Computed values

Q: What does scalar-relativistic MP2 give for an isolated system of one neutral cesium atom and one neutral iridium atom (collision: head-on, energy: CM frame, electronic state: lowest found) (remark: not checked against measurements)?
A: The distance of closest approach (at 300 eV) is 1.026 Å.

Q: What does HSE06 (partly with r²SCAN force constants) + T-matrix and Boltzmann transport give for the As_Ga defect in zinc indium gallium oxide ZnInGaO₄ [R3m, No. 160] (ordered supercell, charge state 0, 1E+20 defects/cc, isotropic average) (remark: the same calculation in r2SCAN missed its lab check; the real, disordered material conducts heat much less well)?
A: The lattice thermal conductivity at 300 K (with only the defect's mass change) is 25.4 W/(m K) and the lattice thermal conductivity at 300 K (with only the defect's force-constant change) is 17.4 W/(m K).

Task: estimate the PBEsol result for aluminum-doped tetragonal HfO₂ (space group P42/nmc) with Al on 12.5% of its cation sites and compensating vacancies on 3.12% of its O sites (epitaxially strained to the (001) plane of the polar phase at +2% biaxial strain, in its own lowest-energy orientation, single Hf₂₈Al₄O₆₂ SQS) (remark: the same calculation in r2SCAN+rVV10 missed its lab check; the tetragonal cell is distorted, and is tetragonal only on average).
Answer: mean static permittivity (at fixed strain) 27.6, static permittivity normal to the film (at fixed strain, with its fourfold axis in the film's plane) 29.0, lowest principal static permittivity (at fixed strain) 19.4, middle principal static permittivity (at fixed strain) 27.3 and highest principal static permittivity (at fixed strain) 36.2

Q: What does ωB97M-V without VV10//ωB97X-D3(BJ) give for gaseous InMe(OMe) (name: methoxo(methyl)indium) (remark: not checked against measurements)?
A: The mean static electronic polarizability is 11.8 Å³.

Q: What does HSE06-D3(BJ)//r²SCAN+rVV10 with a ωB97M-V cluster correction give for the reaction SiH3CH3(g) + H* → SiH2CH3* + H2(g) (exchange with a surface group; the two bonds swap partners) at a surface Ge atom next to Ge on H-passivated Si(001)-2×1 (2.36 nm² supercell) (remark: not checked against measurements)?
A: The adsorption energy before reaction (negative if bound) is -0.32 eV, the reaction energy (from the separated reactants to the separated products) is -0.29 eV, the reaction energy (from the separated reactants to the adsorbed products, before desorption) is -0.32 eV and the desorption energy of the gaseous product is 0.03 eV.

Task: estimate the r²SCAN+rVV10 result for the reaction [C2H2N3]* + Hf(NMe2)4 → NMe2* + [C2H2N3]Hf(NMe2)3 (Hf(NMe2)4 = tetrakis(dimethylamido)hafnium) at a full inhibitor layer of 1,2,4-triazole (bound by triazole + OH* → C2H2N3* + H2O; 3.4 per nm²), less one molecule per cell, on a-SiO₂ with a surface OH coverage of 4.1 per nm² (1.45 nm² supercell) (remark: one patch of a glass that a learned potential made; the slab has a lower form).
Answer: Bader charge of the reacting Si atom at the transition state 3.28 e and Bader charge of the reacting Hf atom at the transition state 2.44 e

Q: What does r2SCAN give for the APB on (110) in Co-Al compound CoAl [Pm3̄m, No. 221] (displacement vector 1/2[11̄1], after lateral displacement from the ideal structure) (remark: this method missed its lab check)?
A: The fault energy is 1241 mJ/m².

Q: What does scalar-relativistic PBE0 give for an isolated system of one neutral xenon atom and one neutral bismuth atom (lowest-energy state found, classical scattering from the repulsive branch, as a function of c.m. collision energy) (remark: not checked against measurements)?
A: The momentum-transfer cross section (at 100 eV) is 6.64 Å², the momentum-transfer cross section (at 300 eV) is 4.20 Å², the momentum-transfer cross section (at 1000 eV) is 2.41 Å² and the momentum-transfer cross section (at 3000 eV) is 1.33 Å².

Task: estimate the rev-vdW-DF2 result for cyclo[C(CH2CH3)CH(O)CHCHCHCH] adsorbed on Ru(10-15).
Answer: net Bader charge on the adsorbate -0.86 e, work function change on adsorption (one adsorbate per 1.35 nm²) -0.73 eV and highest harmonic wavenumber of the adsorbate 3091 cm-1

Task: estimate the HSE06 on r²SCAN geometries result for an O atom (bonded to 2 Ga and 1 Zn at 1.83 to 1.99 Å) (the higher in coupling of 2 such) in amorphous In-Ga-Zn oxide (In:Ga:Zn = 1:3:2) (defect-free, quenched sample 4) (remark: such values missed their lab check; a learned potential made the glass).
Answer: quadrupole coupling C_Q of ¹⁷O 5.49 MHz

Q: What does scalar-relativistic r²SCAN give for an isolated system of one neutral sulfur atom and one neutral gold atom (pair energy minus the sum of the isolated-atom energies, lowest state found) (remark: not checked against measurements)?
A: The interaction energy (0.7 Å apart) is 589.9 eV, the interaction energy (0.8 Å apart) is 356.9 eV, the interaction energy (0.9 Å apart) is 217.0 eV, the interaction energy (1 Å apart) is 133.0 eV, the interaction energy (1.1 Å apart) is 82.16 eV and the interaction energy (1.2 Å apart) is 50.87 eV.

Q: What does ωB97M-V/C-PCM//B3LYP-D4 give for the aqueous cleavage of the Si-N bond of Si(NHSiH3)2F-NHSiH3 (a cluster model of silicon nitride) by water (helped by ethylenediamine) (3 further explicit waters, etchant at 1 mol/L, an alternative to the lowest path found, associative path) (remark: this method missed its lab check; ωB97M-V's Si-N barriers are far below those from measured etch rates)?
A: The Gibbs energy barrier at 25 °C (largest rise from the reactants or any minimum reached first) is 48.0 kJ/mol.

Task: estimate the r²SCAN+rVV10 result for wurtzite AlN with Zn on 16.7% of the cation sites and Ti on 16.7% of the cation sites ((0001) film at -3% biaxial strain, one quasi-random Al32Zn8Ti8N48 cell).
Answer: mean Bader charge of Al 2.50 e, mean Bader charge of Zn 1.10 e, mean Bader charge of Ti 2.02 e and mean Bader charge of N -2.19 e

Q: What does PBEsol ΔSCF on r²SCAN+rVV10 geometries give for a C atom (in a molecule with no bond to the surface; bonded to 3 H and C; one of 2 alike) of intact adsorbed Ru(EtCp)2 on NiAl(110) (clean surface) (surface coverage 1.08 nm⁻²) (remark: its lab check passed, but had no case like this; the hole is probably overscreened in this small cell)?
A: The core-level C 1s binding energy (from the Fermi level, calibrated to one measured line) is 284.55 eV.

Task: estimate the r2SCAN result for a Ga atom (bonded to 4 O; 2.66 Å from the defect) at an O vacancy holding one H (charge -1; as H on metal; the missing O was bonded to 1 In and 2 Ga; nearest metals Ga at 1.9 Å, In at 2.5 Å, Ga at 2.7 Å, In at 3.0 Å and In at 3.6 Å) in amorphous In-Ga-Zn-O (In:Ga:Zn = 1:2:1) (remark: not checked against measurements; a learned potential made the glass; metals trap two of the electrons, and in HSE06 such forms are almost never as stable as charge +1; includes a lasting rearrangement of the glass; without the cell's charged background, about 0.2 eV higher per unit of positive charge; with the core hole its sign may differ).
Answer: initial-state Ga 1s binding-energy shift (relative to its element's mean in the defect-free film) 0.73 eV and initial-state Ga 1s binding-energy shift (relative to the same atom without the defect) 0.42 eV

Task: estimate the HSE06 result for the Al_Ga defect in gallium arsenide GaAs.
Answer: only stable charge 0.00 e

Task: estimate the PBE0-D3(BJ)/SMD//B3LYP-D4 with no outer waters result for the aqueous conversion of [Ru(C2H6NO)(H2O)4]²⁺ (octahedral, doublet, ligand bound by 1 alcohol O and 1 amine N) to [Ru(C2H7NO)(OH)(H2O)4]²⁺ (octahedral, doublet, ligand bound by 1 amine N, protonated at alcohol O) (balanced by liquid water; ligand, in any protonation state: ethanolamine) (remark: not checked against measurements).
Answer: standard Gibbs energy change at 25 °C 24.9 kJ/mol

Task: estimate the LAK ΔSCF on r²SCAN geometries result for a Zn atom (with a share of the trapped electrons; neighbours O at 1.93, 1.95 and 2.08 Å; nearest metal Zn at 2.44 Å; 1.69 Å from the defect) at an O vacancy holding one H (charge -1; as H on metal; the missing O was bonded to 4 Zn; nearest metals Zn at 1.3 Å, Zn at 1.7 Å, Zn at 1.7 Å, Zn at 2.8 Å and In at 3.3 Å) in amorphous In-Zn oxide (In:Zn = 1:3) (remark: not checked against measurements; a learned potential made the glass; it may ionize in a larger cell; metals trap two of the electrons, and in HSE06 such forms are almost never as stable as charge +1; includes a lasting rearrangement of the glass; without the cell's charged background, about 0.2 eV higher per unit of positive charge).
Answer: core-level Zn 2p binding-energy shift (relative to its element's mean in the defect-free film) -0.33 eV

Q: What does B2GP-PLYP-D3(BJ)//ωB97X-D3(BJ) give for the gas-phase electron-impact ion-pair formation N₂F₂ + e⁻ → NF⁺ + NF⁻ + e⁻ (parent molecule: difluorodiazene) (remark: not checked against measurements)?
A: The thermochemical threshold energy at 0 K is 15.87 eV.

Task: estimate the LC-ωPBE-D3(BJ)/SMD//B3LYP-D4 result for the acidic hydrolysis of Si(OCH₂CH₃)₃-OCH₂CH₃ at the Si-O bond by H₃O⁺ in aqueous solution (3 additional explicit H₂O, etchant at 1 mol L⁻¹, associative reaction path) (remark: this method missed its lab check; probably too high, as the hydronium must stay beside the bond).
Answer: Gibbs energy of the reactant complex relative to the separated reactants (25 °C) 19.4 kJ/mol, Gibbs energy of the first transition state relative to the separated reactants (Si-O forms and H transfer, 25 °C) 86.4 kJ/mol, Gibbs energy of the intermediate relative to the separated reactants (adduct, 25 °C) 64.1 kJ/mol, Gibbs energy of the second transition state relative to the separated reactants (Si-O breaks and H transfer, 25 °C) 78.7 kJ/mol and Gibbs energy of the product complex relative to the separated reactants (25 °C) 23.5 kJ/mol

Task: estimate the rev-vdW-DF2 result for C6H6 adsorbed on Mo/N-terminated β-Mo2N(001) (remark: this method missed its lab check on binding energies).
Answer: harmonic free energy of adsorption at 10 Pa (200 °C) -1.32 eV, harmonic free energy of adsorption at 10 Pa (300 °C) -1.05 eV and harmonic free energy of adsorption at 10 Pa (400 °C) -0.80 eV

Q: What does r2SCAN give for a Ga atom (neighbours O at 1.82, 1.83, 1.87 and 1.88 Å; nearest metal Ga at 2.97 Å; 4.37 Å from the defect) at an O vacancy (charge +1; the missing O was bonded to 3 Ga; nearest metals Ga at 1.8 Å, Ga at 1.9 Å, Ga at 2.9 Å, Zn at 3.7 Å and Ga at 3.7 Å) in amorphous Ga-Zn mixed oxide with a molar Ga-to-Zn ratio of 5:1 (remark: a learned potential made the glass; this form is never the stable one in HSE06)?
A: The net s spin on the atom (in its PAW sphere) is 0.003 electrons, the net p spin on the atom (in its PAW sphere) is 0.003 electrons and the net d spin on the atom (in its PAW sphere) is 0.001 electrons.

Task: estimate the HSE06 (relaxed in HSE06) result for V_O in amorphous In-Ga-Zn-O (In:Ga:Zn = 4:2:3 at. ratio) (N = 168 atoms, sample 4) (remark: a learned potential made the glass; not checked against measurements; the RPA puts such levels lower in energy).
Answer: transition level below conduction band (+2/0, between each charge's most stable site) -0.29 eV

Q: What does transition-state theory on rev-vdW-DF2//r²SCAN+rVV10 (no better than guessing on published processes) give for the initial uptake of tetrakis(dimethylamido)zirconium after the inhibitor acetylacetone (enol) (100 Pa; a layer with a one-molecule gap in each cell wherever it stays) on bare Cu(111) versus amorphous SiO2 with 4.1 OH per nm² (precursor at 10 Pa) (remark: this method missed its lab check on sticking probabilities; first steps on ideal surfaces, not a film's selectivity; one patch of a glass that a learned potential made; the slab has a lower form; this approach missed its lab check on selectivity; uptake on Cu(111) may be too high; uptake on SiO2 may be too high)?
A: The log10 of the uptake rate on Cu(111) over that on SiO2 (150 °C) is -0.1, the log10 of the uptake rate on Cu(111) over that on SiO2 (250 °C) is -1.1 and the log10 of the uptake rate on Cu(111) over that on SiO2 (350 °C) is -2.2.

Q: What does scalar-relativistic CCSD(T) give for an isolated pair of neutral N and Bi atoms (lowest electronic state found, head-on collision, by centre-of-mass energy) (remark: not checked against measurements; lacks spin-orbit coupling, which matters here)?
A: The distance of closest approach (at 1 eV) is 1.553 Å, the distance of closest approach (at 3 eV) is 1.496 Å, the distance of closest approach (at 10 eV) is 1.370 Å, the distance of closest approach (at 30 eV) is 1.194 Å, the distance of closest approach (at 100 eV) is 0.945 Å and the distance of closest approach (at 300 eV) is 0.712 Å.

Task: estimate the harmonic transition-state theory on RPBE//rev-vdW-DF2 result for CCCH₂CH(O)O* → CCCHCH(O)O* + H* on W(110).
Answer: log10 of the forward rate constant in s⁻¹ (200 °C) 2.1, log10 of the forward rate constant in s⁻¹ (300 °C) 4.0, log10 of the forward rate constant in s⁻¹ (400 °C) 5.4 and log10 of the backward rate constant in s⁻¹ (300 °C, per site at unit coverages) 5.5

Q: What does scalar-relativistic PBE0 give for an isolated system of one neutral selenium atom and one neutral tantalum atom (lowest-energy state found, classical scattering from the repulsive branch, as a function of c.m. collision energy) (remark: not checked against measurements)?
A: The momentum-transfer cross section (at 100 eV) is 4.79 Å², the momentum-transfer cross section (at 300 eV) is 3.05 Å², the momentum-transfer cross section (at 1000 eV) is 1.71 Å² and the momentum-transfer cross section (at 3000 eV) is 0.960 Å².

Q: What does B2GP-PLYP-D3(BJ)//ωB97X-D3(BJ) give for the gas-phase dissociative ionization e⁻ + BMe2(NH3) → BMe(NH3)⁺ + CH3 + 2 e⁻ (remark: not checked against measurements)?
A: The thermochemical threshold energy at 0 K is 9.36 eV.

Task: estimate the ωB97X-D3(BJ) result for gaseous TaF5(PMe3)⁻ (doublet, anion of: pentafluoro(trimethylphosphine)tantalum).
Answer: shortest Ta-F distance (center to ligand) 1.933 Å, longest Ta-F distance (center to ligand) 2.001 Å, Ta-P distance 2.563 Å, smallest F-Ta-F angle 88 degrees, largest F-Ta-F angle 177 degrees and smallest F-Ta-P angle 77 degrees

Q: What does BEEF-vdW on rescaled rev-vdW-DF2 geometries give for subsurface interstitial O under the Ni-terminated δ-Ni2Si(100) surface (axes b < a < c, the most weakly bound atom of an adsorbed layer of 9.6 O atoms/nm² (5 per cell), with the others left on the surface, most stable site up to 2.15 Å deep) (remark: the same calculation in rev-vdW-DF2 missed its lab check on pure metals; a host atom moved far off its site; metastable, as a structure with a displaced host atom lies lower; reference state: metastable, as a structure with another adatom moved lies lower)?
A: The energy relative to O on the surface is 0.74 eV.

Q: What does RPBE on r²SCAN geometries give for the recoil ejection of O from the surface of (100) face of MgO with no adsorbed species (kick 25° from the outward normal at a random open azimuth to the O atom, which has 5 O-Mg bonds to the surface and is outermost, 1.41 nm² cell at 0 K) (remark: not checked against measurements)?
A: The frozen-atom removal energy (to take neutral O far away with every atom frozen) is 8.68 eV.

Task: estimate the transition-state theory on optB88-vdW//r²SCAN+rVV10 result for the reaction MoCl5 → MoCl4* + Cl* at a full inhibitor layer of acetylacetone (enol) (bound by Hacac → C5H7O2* + H*; 2.6 per nm²), less one molecule per cell, on bare TiSi₂ (C54) (001) (1.57 nm² supercell, gas pressure 10 Pa) (remark: not checked against measurements; from a constrained structure, not a true saddle; the inhibitors move aside, over an unknown barrier; the slab has a lower form; with estimated vibrations).
Answer: Arrhenius activation energy of the reaction from the adsorbed state (400 °C) 0.36 eV, log10 of the rate constant of the reaction from the adsorbed state in s⁻¹ (400 °C) 10.5 and log10 of the forward rate per site in s⁻¹, ignoring the reverse reaction (400 °C) 4.1